Computed values

1. a shorted capacitor of wurtzite ZnO (0001) between N-ended MoN(0001) electrodes, 8 cation planes thick, NiAs-type MoN strained to fit the film, abrupt single-domain model: r2SCAN+rVV10 (remark: not checked against measurements; an electrode reconstructed) out-of-plane strain in the film's middle (relative to the bulk at the same in-plane lattice) -0.4 %
2. a shorted capacitor of tetragonal (P4mm) KNbO3 (001) between NbO2-ended SrNbO3(001) electrodes, 17 cation planes thick, ending in KO, cubic perovskite SrNbO3 strained to fit the film, started as one domain, polarity named as it started: r2SCAN+rVV10 (remark: not checked against measurements; the film split into two opposed domains, so its polarization and field are only means) out-of-plane strain in the film's middle (relative to the bulk at the same in-plane lattice) -0.9 %